DFT results

Crystal, Space group, Case, Theory, Remark, Result, experiment
SnGe2Si5, Pmm2, -2.4% biaxial strain in the (100) plane, DFT (PBEsol), -, calculated electronic band gap 0.0 eV, -
HfSn2PtS8, C2/m, -3% biaxial strain in the (100) plane, PET-OMAD-S (machine-learned potential), -, min. optical phonon freq. at Γ (imag. as negative) -52.28 cm^-1, -
AgAsIn₂S₂, I-4m2, at 2 GPa, r2SCAN+rVV10, -, volume per atom 25 Å^3/atom, -
Sc3As2S, Immm, "-3% biaxial strain in the (100) plane, other dimensions held", hybrid DFT (HSE06), -, calculated electronic band gap 0.0 eV, -
BeZnCd2S4, P-42m, -, SevenNet-0 (machine-learned potential), doubtful: the cell and its end members may not have kept one structure, formation energy referenced to the P-43m phases of BeCd₃S₄ and BeZn₃S₄ 13.55 meV/atom, -
GaMnRh₂, Fm-3m, -, DFT (PBEsol), without LO-TO splitting, highest optical phonon frequency at Γ 241 cm^-1, -
TaTiNb4Si4, P4/m, -, DFT (r2SCAN), -, volume per atom 16 Å^3/atom, -
Cu₂InTe₄Y, P2/m, -, GW (G0W0@r2SCAN), -, calculated electronic band gap 0.2 eV, -
GaSi₂Y, P4/mmm, on the lattice of YGaAl2, r2SCAN+rVV10, -, DOS near EF (about ±0.2 eV) 0.356 states/eV per atom, -
CuAu-I ordered As₂GaIn, -, -, DFT (PBEsol), -, "min. optical phonon freq. at Γ (imag. as negative) 57.86 cm^-1; average κL at room temperature 18.07 W/(m·K); basal-plane (⊥ c) lattice thermal conductivity at room temperature 18.59 W/(m·K); κph ∥ c at room temperature 17.02 W/(m·K); isotopically pure lattice thermal conductivity κ_pure at room temperature, averaged over x, y and z 18.15 W/(m·K)", "In0.5Ga0.5As (alloy, F-43m): thermal conductivity = 0.05 W/(cm K) (polycrystal, lattice part, minimum of the alloy series)"
Au₂NiZn₃, P4/mmm, -, DFT (r2SCAN), -, unit-cell parameter a 3.007 Å; c-axis length 9.465 Å; crystallographic density Dx 12.59 g/cc; nearest-neighbor distance averaged over all atoms 2.611 Å, -
CHf₅Zr, Cm, -, DFT (r2SCAN), -, formation energy -0.3 eV per atom, -
Ag₂CdGeSe₂Te₂, C2, -0.75% biaxial strain in the (100) plane, hybrid DFT (HSE06), -, calculated electronic band gap 0.7 eV, -
Cl₂Cs₂I₂Sn, I4/mmm, "+1.6% biaxial strain in the (100) plane, other dimensions held", PET-OMAD-S+D3(BJ) (machine-learned potential), -, strain energy Es 2.625 meV/atom; direction-averaged in-plane stress σip (positive for tension) 0.645 GPa, -
AgCu₂Mg₃, P-3m1, -, DFT (PBEsol), -, formation energy -0.1 eV per atom, -
HgPb2ZnTe4, C2/m, on the lattice of HgSn2ZnTe4, DFT (PBEsol), without LO-TO splitting, highest optical phonon frequency at Γ 133 cm^-1, -
Al₅AsP₄, Imm2, -, DFT (r2SCAN), -, formation energy -0.7 eV per atom, -
NbVN2, P3m1, -, PET-MAD-S 1.6 (machine-learned potential), -, G_Hill 37.94 GPa; VRH Young's modulus 107.8 GPa; elastic stiffness coefficient c11 273.5 GPa; elastic stiffness coefficient c12 191.2 GPa; elastic stiffness coefficient c13 191.6 GPa; elastic stiffness coefficient c33 343.8 GPa, -
Ag₂CuSbSe₄, I-42m, -, r2SCAN+D4, -, formation energy -0.1 eV per atom, -
AlNaSSe, C2, -, DFT (r2SCAN), doubtful, mh* (harmonic average over directions) 1.538 m_e, -
rubidium azide (RbN₃), R-3m, -, SG4, -, min. optical phonon freq. at Γ (imag. as negative) 104.6 cm^-1, -
FH₂K₃, P-3m1, -, r2SCAN+D3(BJ)+SOC, -, electron effective mass 0.57 m_e, -
SSc₂, P4/nmm, -, DFT (r2SCAN), -, volume per atom 21 Å^3/atom, -
TiTaB2, Amm2, -, OFR2, -, calculated electronic band gap 0.0 eV, -
AlCaIr₂Ta, I-4m2, on the lattice of CaZrIr2Al, DFT (r2SCAN), -, intrinsic resistivity at 300 K 46 μΩ-cm, -
BaGa2PbO6, R-3, -, DFT (PBEsol), doubtful, mh* (harmonic average over directions) 2.000 m_e, -
MoNbTaW, F-43m, -, TM, -, volume per atom 17 Å^3/atom, -
Ga₂O₆SiZn, P-3m1, -, HSE06+D3(BJ), doubtful: it includes the strain energy of another functional's geometry, formation energy -1.9 eV per atom, -
HgMgSe₄Zn₂, P-4m2, -, HISS, -, calculated electronic band gap 2.1 eV, -
Hf₂N₂Se, P6₃/mmc, "+1.5% biaxial strain in the (0001) plane, other dimensions held", PET-OMat-S (machine-learned potential), -, strain energy Es 8.517 meV/atom; direction-averaged in-plane stress σip (positive for tension) 5.843 GPa, -
AgAuSn8, C222, -2% biaxial strain in the (100) plane, DFT (r2SCAN), -, DOS near EF (about ±0.2 eV) 0.448 states/eV per atom; direction-averaged in-plane stress σip (positive for tension) -1.309 GPa, -
F₆HgMgNa₂, R3, "+1% uniaxial strain along [1-100], other dimensions held", DFT (PBEsol), -, "min. optical phonon freq. at Γ (imag. as negative) 103.2 cm^-1; one-third of the trace of the high-frequency dielectric tensor 2.353; n_avg (long-wavelength limit, mean over directions) 1.534", -